Simulation summary

formula	space group	method	result
K3ReH6	Fm-3m	HSE06	largest absolute integrated magnetization in any Re atomic sphere 0.69 μ_B
Ag2Ni2F7	Fd-3m	HSE06	largest absolute integrated magnetization in any Ni atomic sphere 1.79 μ_B; largest absolute integrated magnetization in any Ag atomic sphere 0.33 μ_B; largest absolute integrated magnetization in any F atomic sphere 0.18 μ_B
Li2TcO4	I-42d	HSE06	largest absolute integrated magnetization in any Tc atomic sphere 0.43 μ_B
O₈Ti₅	P1, triclinic	HSE06	largest absolute integrated magnetization in any Ti atomic sphere 0.70 μ_B